First-principles data

Fe2Pt3Al in Cmmm / HSE06 (remark: doubtful: it includes the strain energy of another functional's geometry) / E_form -0.8 eV per atom
SrLa4Pt4 (1 0 0) in I4/m, film 4.8 angstroms in thickness / HSE06 (remark: doubtful: it includes the strain energy of another functional's geometry) / surface energy per unit area 0.7 J/m2
NaBa3Ru2O9 in P-3m1, neutral interstitial Na, 30 atoms per supercell, pure elements as reference / rMS-RPBEl (remark: doubtful: it includes the strain energy of another functional's geometry) / formation energy E_f 1.3 eV
2H-NbS2 / TASK / DOS near E_F (about ±0.4 eV) 0.685 states/eV per atom
Zr3FeAl3Si2 (10-10) in P-62m, film 17.1 angstroms in thickness / r2SCAN / surface energy per unit area 1.6 J/m2
AuCu3Al2 in C2/c, substitutional Pt impurity at the Au site, substituted fraction x = 1/8 / r2SCAN+D3(BJ)-ATM / DOS near E_F (about ±0.4 eV) 0.201 states/eV per atom
Ir2PdSi2 in P4/mbm, (100) surface, 14.0 Å film / r2SCAN+SOC / vacuum work function 5.1 eV
FeCo2Pt, (100) film, about 7 Å thick, with Ru for the outermost Fe / HISS / vacuum work function 4.6 eV
Pb4SnSeTe4 in I4mm, neutral Pb vacancy (site 4 of 4), 30-atom cell / r2SCAN / average nearest-neighbor outward relaxation at the defect site 0.050 Å / maximum atomic displacement in the host lattice 0.252 Å
Sr2Rh4NiSb3 in C222 / r2SCAN / a-axis length 6.224 Å / unit-cell edge length b 6.229 Å / lattice parameter c 10.72 Å
RuCoCu2 (1 1 0) in P4/mmm, film 7.1 angstroms in thickness / r2SCAN / calculated energy band gap 0.0 eV
Au5Sb3 in Pmm2 / AM05 (remark: doubtful) / DOS near E_F (about ±0.4 eV) 0.349 states/eV per atom
Hg2Zn2S3Se in Pm, substitutional Te impurity at the S site (site 2 of 3), substituted fraction x = 1/12 / r2SCAN / a-axis length 7.047 Å / unit-cell edge length b 4.071 Å / lattice parameter c 7.081 Å / avg. dopant–NN distance (4 neighbors) 2.668 Å / change in cell volume per atom 2.254 %
Au2CuSn4 in C2/m / PBEsol (remark: without LO-TO splitting) / top zone-centre optical mode 198 cm^-1
Hg2Mo2O7 in P2/c, substitutional W impurity at the Mo site, substituted fraction x = 1/8 / DD-PBE0 / calculated maximum gap around the Fermi energy 3.424 eV / calculated highest occupied to lowest unoccupied eigenvalue gap 3.424 eV
MgZnGaAl2 in I4mm, substitutional Hg impurity at the Al site, substituted fraction x = 1/10 / r2SCAN / DOS near E_F (about ±0.4 eV) 0.221 states/eV per atom
LiB6C in Amm2, substitutional Mg impurity at the Li site, substituted fraction x = 1/8 / r2SCAN / ΔE_sub 1.7 eV
CdZn3Se2Te2 (0 1 0) in Cm, film 6.3 angstroms in thickness / HISS (remark: doubtful: it includes the strain energy of another functional's geometry) / surface energy per unit area 0.3 J/m2
Li2MgZrSe4 in P2/m / r2SCAN / bulk modulus K 48 GPa
Mg2Sc3Cu in P4/mmm / OFR2 (remark: doubtful: it includes the strain energy of another functional's geometry) / E_form -0.1 eV per atom
Sc3AuAl2 (1 1 0) in P4/mmm, film 4.8 angstroms in thickness / HSE06 / vacuum work function 3.4 eV
MgNi2AsO6 in R3, neutral interstitial Cu, 40 atoms per supercell, pure elements as reference / r2SCAN (remark: doubtful) / formation energy E_f 1.5 eV
TiPtGa in P63/mmc / PET-MAD-S 1.6 (machine-learned potential) / E_form -0.9 eV per atom
SrPtIn (0 0 1) in P213, film 3.5 angstroms in thickness / r2SCAN+SOC (remark: doubtful: it includes the strain energy of another functional's geometry) / surface energy per unit area 0.8 J/m2
Cd4Se3Te in Pc, substitutional I impurity at the Te site, substituted fraction x = 1/4 / HSE06 / calculated maximum gap around the Fermi energy 1.290 eV / calculated highest occupied to lowest unoccupied eigenvalue gap 0.000 eV
Rb2NaMnF6 in I4/mmm / HSE06 / maximum site-projected spin moment 3.472 μB
ZrTiAs2 (11-20) in P63mc, film 9.2 angstroms in thickness / r2SCAN / mean NN distance 2.523 Å / separation of the film's two opposite outermost atomic planes 7.921 Å / shortest interatomic distance 2.422 Å
Au7AgIn2Sn2 in C2/m / r2SCAN / DOS near E_F (about ±0.4 eV) 0.357 states/eV per atom
CsCO in I4/mmm / PBEsol / volume 21 A^3/atom
inverse Heusler Fe2CoGe, substitutional Rh impurity at the Fe site (next to 4 Fe and 4 Ge), substituted fraction x = 1/16 / r2SCAN / a-axis length 5.711 Å / avg. dopant–NN distance (8 neighbors) 2.535 Å / change in cell volume per atom 1.163 %
Pt3Cu2Al3 in P4mm, Au substituting for Cu (next to 8 Al and 4 Pt), 1 in 8 / r2SCAN+rVV10 / DOS near E_F (about ±0.4 eV) 0.343 states/eV per atom
CoNi2Cu5 (11-20) in R3m, film 3.7 angstroms in thickness / PBEsol / vacuum work function 4.5 eV